Simulation summary

Mg3Y3Cu2Ga [P-62m], (10-10) surface, 6.4 Å film by r²SCAN+D3(BJ)-ATM => surface energy per unit area 1.43 J/m2
Sr<sub>2</sub>ZnPAs (100) surface [No. 36], t<sub>film</sub> = 4.2 Å by GGA-PBEsol => E<sub>vac</sub> − E<sub>VBM</sub> 2.87 eV
Zn<sub>2</sub>Mo<sub>3</sub>O<sub>8</sub> [No. 186] by LDA (remark: doubtful: it includes the strain energy of another functional's geometry) => ΔH<sub>f</sub> -2.12 eV/atom
Co4CuAg5Al4 [P-1] by MACE-MPA-0 (machine-learned potential) => incompressibility 110 GPa
HgZn<sub>4</sub>S<sub>3</sub>Se<sub>2</sub> (100) surface [No. 44], t<sub>film</sub> = 5.9 Å by HSE06 => calculated minimum direct band gap 2.568 eV
lacunar spinel V4GaSe8 [F-43m], (001) surface, 15.1 Å film by r²SCAN => density of states N(E) averaged over approximately E<sub>F</sub> ± 0.2 eV 0.387 states/eV per atom, spin polarization near the Fermi level 70.83 %, maximum local spin moment 1.873 μ_B
Fe<sub>2</sub>Ni<sub>7</sub> [No. 189], neutral nickel on the iron site (Ni<sub>Fe</sub>), in the nickel-rich limit, using a cell of 27 atoms by MACE-MPA-0 (machine-learned potential) => formation enthalpy 0.11 eV
WRuO4 [Cmmm], neutral Ru-on-W antisite, 24-atom cell, from the pure elements by GGA-PBEsol => formation enthalpy 2.57 eV
Sn<sub>3</sub>GeSSe<sub>7</sub> [No. 156], tellurium incorporated on the selenium sublattice (Te<sub>Se</sub>) (site 7 of 7), sublattice concentration 1/28 by HSE06+D3(BJ) => calculated width of the largest electronic gap close to E<sub>F</sub> 0.509 eV, calculated HOMO-LUMO energy gap ΔE<sub>HL</sub> 0.509 eV
Pd3NiSb8 [R-3], neutral Sb interstitial, 24-atom cell by r²SCAN => density of states N(E) averaged over approximately E<sub>F</sub> ± 0.4 eV 0.376 states/eV per atom
Ag<sub>3</sub>TaSe<sub>2</sub>Te<sub>2</sub> [No. 35], neutral missing tellurium atom (v<sub>Te</sub>), 32 atoms per supercell by r²SCAN => average nearest-neighbor outward relaxation at the defect site -0.630 Å, displacement d<sub>max</sub> of the most displaced host atom 0.945 Å
Cs3BAs2 [C2/c], (110) surface, 20.2 Å film by GGA-PBEsol => surface energy per unit area 0.18 J/m2
MgLu<sub>2</sub>Ge<sub>2</sub> (100) surface [No. 127], t<sub>film</sub> = 7.1 Å by HSE06 (remark: doubtful) => density of states N(E) averaged over approximately E<sub>F</sub> ± 0.2 eV 0.258 states/eV per atom
LuMn<sub>2</sub>C<sub>2</sub> [No. 70] by HSE06 => density of states N(E) averaged over approximately E<sub>F</sub> ± 0.4 eV 0.289 states/eV per atom
RbY<sub>2</sub>TlS<sub>4</sub> (11-20) surface [No. 187], t<sub>film</sub> = 6.0 Å by HSE06 => calculated VBM–CBM gap 2.77 eV
4Hb-TaSe<sub>2</sub> by HISS => density of states N(E) averaged over approximately E<sub>F</sub> ± 0.4 eV 0.439 states/eV per atom
Pd5Al3 [Pbam], Cd substituting for Pd (next to 6 Al and 7 Pd), 5% Cd by GGA-PBEsol => density of states N(E) averaged over approximately E<sub>F</sub> ± 0.4 eV 0.346 states/eV per atom
TiCoAl [No. 63] by r²SCAN => volume per atom 13.5 Å3/atom
Ge<sub>3</sub>O<sub>4</sub> (010) surface [No. 55], t<sub>film</sub> = 12.5 Å by HSE06 => surface energy per unit area 0.32 J/m2
In<sub>2</sub>GaAlP<sub>4</sub> [No. 6], arsenic incorporated on the phosphorus sublattice (As<sub>P</sub>) (site 3 of 8), sublattice concentration 1/16 by r²SCAN => lattice parameter along the a axis 6.992 Å, unit-cell edge length b 4.022 Å, lattice parameter c 13.34 Å, average of the 4 shortest interatomic distances from the doping site 2.509 Å, ΔV/V (per-atom volumes) 0.662 %
LaAu<sub>2</sub>Ge<sub>2</sub> [No. 139] by r²SCAN+rVV10 => density of states N(E) averaged over approximately E<sub>F</sub> ± 0.4 eV 0.270 states/eV per atom
Ru<sub>2</sub>PtNiAl<sub>4</sub> (110) surface [No. 123], t<sub>film</sub> = 10.6 Å by r²SCAN (remark: doubtful) => density of states N(E) averaged over approximately E<sub>F</sub> ± 0.2 eV 0.424 states/eV per atom
MgCo<sub>2</sub>P<sub>2</sub> [No. 139] by vdW-DF2 => density of states N(E) averaged over approximately E<sub>F</sub> ± 0.4 eV 0.568 states/eV per atom
LiMgPdSn-type CrFeCoGa, molybdenum incorporated on the chromium sublattice (Mo<sub>Cr</sub>), sublattice concentration 1/8 by r²SCAN (remark: doubtful) => lattice parameter along the a axis 5.796 Å, average of the 8 shortest interatomic distances from the doping site 2.517 Å, ΔV/V (per-atom volumes) 1.208 %